Simulation summary

Rb$_2$K$_2$OsO$_4$ in #12 by r2SCAN => electron effective mass 9.00 m0
Nb4SnC2N in P-6m2 by r2SCAN => shortest Nb–C distance 2.16 Å, shortest Nb–N distance 2.33 Å, shortest Nb–Sn distance 3.03 Å
Rb$_3$Ir$_2$H$_9$ in #194 by r2SCAN => bulk modulus B$_0$ 19 GPa
CoInZrS$_3$ in #63 by HSE06 => calculated band gap 1.11 eV